We ran r2SCAN meta-GGA on Br6PbRbTl (P312) (biaxially strained by +0.75% in the (11-20) plane) (remark: without LO-TO splitting) and found that its highest zone-center phonon is 145 cm-1. When MoRu4Ti3 (Pmmm) is calculated with PET-MAD-S 1.6 (machine-learned potential) (remark: without LO-TO splitting), the highest zone-center phonon is 274 cm-1.